Calculated properties

- NiCu2 (space group C2/m): r²SCAN slope of ln(magnetic moment) vs. ln(volume) 3.38, modulus of hydrostatic compression 181 GPa
- YbMnGe (space group Pnma): r²SCAN slope of ln(magnetic moment) vs. ln(volume) 0.37, modulus of hydrostatic compression 65.8 GPa
- TaVW2S8 (space group Pmm2): r²SCAN+rVV10 slope of ln(magnetic moment) vs. ln(volume) 1.76, modulus of hydrostatic compression 41.9 GPa
- VCrNiIr (space group Pmmm): r²SCAN slope of ln(magnetic moment) vs. ln(volume) 3.08, modulus of hydrostatic compression 206 GPa
- 4H(a)-tantalum diselenide: r²SCAN+rVV10 slope of ln(magnetic moment) vs. ln(volume) 0.64, modulus of hydrostatic compression 35.8 GPa; vs experiment: TaSe2 (phase not stated): bulk modulus = 44 GPa
- Zr6MnAs2 (space group P-62m): r²SCAN slope of ln(magnetic moment) vs. ln(volume) 1.81, modulus of hydrostatic compression 113 GPa
- NiCo2Te4 (space group C2/m): r²SCAN slope of ln(magnetic moment) vs. ln(volume) 10.1, modulus of hydrostatic compression 70.5 GPa
- MnCu5Zn6 (space group Immm): r²SCAN slope of ln(magnetic moment) vs. ln(volume) 0.42, modulus of hydrostatic compression 125 GPa
- La5Mg4Al (space group P4/mmm): r²SCAN slope of ln(magnetic moment) vs. ln(volume) 3.22, modulus of hydrostatic compression 35.7 GPa
- Zr7Co2Se2 (space group Imm2): r²SCAN slope of ln(magnetic moment) vs. ln(volume) 25.5, modulus of hydrostatic compression 116 GPa
- Tm6FeSb2 (space group P-62m): r²SCAN+rVV10 (remark: 4f moments left out) slope of ln(magnetic moment) vs. ln(volume) 1.16, modulus of hydrostatic compression 68.5 GPa
- YFe6Al6 (space group Immm): r²SCAN slope of ln(magnetic moment) vs. ln(volume) 1.51, modulus of hydrostatic compression 120 GPa